{"compound": "YS2", "space_group": "P21/c", "experiment": "YS2 (phase not stated): density = 4.35 g/cm³ (x-ray)", "method": "r²SCAN", "D_calc [g/cm³]": 4.19, "E_compound − E_competing phases [meV per atom]": 17, "cohesive energy (E_coh) [eV/atom]": 5.33}